Simulation summary

Calculations on HfSe2 (space group Pca2_1, orthorhombic) with TPSS yield a cell volume per atom of 22.8 Å^3/atom.